KCaCl3 (Cmcm)
functional: DFT-r2SCAN
crystal density: 2.23 g/cm3
decomposition energy ΔEd (compound minus competing phases): -14 meV atom⁻¹
energy of cohesion: 3.94 eV/atom
expt.: KCaCl3 (chlorocalcite, Pnma): density 2.155 g/cm³ (calculated from unit cell, X-ray)

Li₃EuBi₂ (P3̄m1)
functional: DFT-r2SCAN
crystal density: 6.75 g/cm3
decomposition energy ΔEd (compound minus competing phases): 17 meV atom⁻¹
energy of cohesion: 2.68 eV/atom
N(EF): 0.62 per eV per atom

Ca₃PtSi₅ (P6̄2m)
functional: DFT-r2SCAN
crystal density: 4.07 g/cm3
energy of cohesion: 4.63 eV/atom
N(EF): 0.27 per eV per atom

SiB₂O₄F₂ (I4̄2d)
functional: DFT-PBE
crystal density: 0.96 g/cm3
decomposition energy ΔEd (compound minus competing phases): 19 meV atom⁻¹
energy of cohesion: 6.18 eV/atom

Ti₂CoIrP₂ (Pmc2₁)
functional: DFT-r2SCAN
crystal density: 8.74 g/cm3
energy of cohesion: 5.80 eV/atom
N(EF): 0.14 per eV per atom

Li4SnS4 (P42/nmc)
functional: DFT-r2SCAN
crystal density: 2.43 g/cm3
decomposition energy ΔEd (compound minus competing phases): 18 meV atom⁻¹
energy of cohesion: 3.57 eV/atom
expt.: Li4SnS4 (orthorhombic, Pnma): density 2.552 g/cm³ (X-ray density)

Co₇O₁₀ (C2/m)
functional: r²SCAN+rVV10
crystal density: 5.97 g/cm3
decomposition energy ΔEd (compound minus competing phases): 140 meV atom⁻¹
energy of cohesion: 4.99 eV/atom
N(EF): 0.45 per eV per atom

Li3InBr6 (C2/m)
functional: optB86b-vdW
crystal density: 4.06 g/cm3
decomposition energy ΔEd (compound minus competing phases): 27 meV atom⁻¹

CsRaI₃ (P6₃/mmc)
functional: r²SCAN+rVV10
crystal density: 5.19 g/cm3
energy of cohesion: 3.26 eV/atom

Ba₃HfNb₂O₉ (P3̄m1)
functional: DFT-r2SCAN
crystal density: 7.24 g/cm3
decomposition energy ΔEd (compound minus competing phases): 20 meV atom⁻¹
energy of cohesion: 6.67 eV/atom
N(EF): 0.29 per eV per atom

Fe3Co3Ge2 (P-4m2)
functional: r²SCAN+rVV10
crystal density: 8.95 g/cm3
decomposition energy ΔEd (compound minus competing phases): 9 meV atom⁻¹
energy of cohesion: 4.92 eV/atom
N(EF): 0.29 per eV per atom

Sc₂Os (I4/mmm)
functional: DFT-r2SCAN
crystal density: 7.67 g/cm3
energy of cohesion: 5.83 eV/atom
N(EF): 0.31 per eV per atom